monoclinic Ru₂SrS₄O₂ (C2), biaxial ε∥ = +1%, (001) plane / DFT-HSE06 / calculated bandgap energy 0.0 eV
orthorhombic silicon disulfide, uniaxial strain ∥ [010]: -2.25%, transverse dimensions constant / rev-vdW-DF2 / strain energy 0.886 meV/atom / uniaxial tensile stress (negative in compression) -0.365 GPa
tetragonal CdSr₂O₂ClBr (I4mm) / DFT-PBEsol / ΘD (elastic) 267.7 K
orthorhombic MnSr₂O₃ (Immm), under uniaxial strain of -1% in the [010] direction / r2SCAN+rVV10 / calculated bandgap energy 0.0 eV
rhombohedral SnTeHBr (R3m) / r2SCAN+D3(BJ)-ATM+SOC / volume 23 Å3/atom
orthorhombic Ag₄TiMg (Cmmm) / DFT-PBEsol / volume 17 Å3/atom
rocksalt aluminum arsenide (Fm3̄m) / DFT-PBEsol / N(E) within ~0.2 eV of EF 0.395 states/eV per atom / average band velocity magnitude at EF 7.581 10⁵ m/s / ΔE relative to the ZB phase 202.0 meV/atom
rhombohedral Ge₇Si₅C₂ (R3m) / DFT-HSE06 / E_form 0.4 eV atom⁻¹